Q: What does DFT (PBEsol) give for rhombohedral Au₄Ti₁₁N₈ (space group No. 166)?
A: The total magnetic moment per atom is 0.00 Bohr magnetons per atom.

Task: estimate the hybrid DFT (HSE06) result for Mg15CdO16 (space group P4/mmm).
Answer: calculated band-gap energy 3.53 eV

Task: estimate the DFT (r2SCAN) result for orthorhombic Sc₂NiGa₂ (space group No. 38).
Answer: ρ 5.61 g/cm^3, energy relative to the most stable decomposition products 55 meV/atom, cohesive energy 4.31 eV/atom and N(EF) 0.58 per eV per atom

Task: estimate the DFT (r2SCAN) result for the (210) surface of Mg2SnSiN4 (space group Pc) (remark: may be polar).
Answer: surface energy γ 1.97 J m⁻²

Task: estimate the r²SCAN+rVV10 result for orthorhombic Al₇As₅S₃ (space group No. 26).
Answer: ΔEf -0.80 eV/atom

Task: estimate the DFT (r2SCAN) result for tetragonal MgGaAlO₄ (space group No. 91).
Answer: ρ 4.56 g/cm^3, energy relative to the most stable decomposition products -17 meV/atom and cohesive energy 5.62 eV/atom

Task: estimate the DFT (r2SCAN) result for hexagonal Nb₅N₆ (space group No. 193).
Answer: total magnetic moment per atom 0.00 Bohr magnetons per atom

Task: estimate the DFT (r2SCAN) result for monoclinic Sr₆Ga₂O₈(NH₂)F (space group No. 5).
Answer: volume 13.6 Å^3/atom

Task: estimate the hybrid DFT (HSE06) result for triclinic NH₄KC₂O₄·H₂O (space group No. 2).
Answer: calculated band-gap energy 5.18 eV

Q: What does r²SCAN, from the elastic constants give for Rh2Ir2Si3As (space group P21/c)?
A: The longitudinal sound velocity vl (polycrystalline average) is 5.57 km s⁻¹, the vt (polycrystal) is 2.98 km s⁻¹ and the Debye temperature θD calculated from elastic constants is 403 K.

Q: What does DFT (r2SCAN) give for trigonal Ni₃Al₂Ge (space group No. 164)?
A: The B0 is 177 GPa.

Q: What does DFT (r2SCAN) give for tetragonal Sr₃ZnGaAsO₄ (space group No. 129)?
A: The ΔEf is -2.25 eV/atom.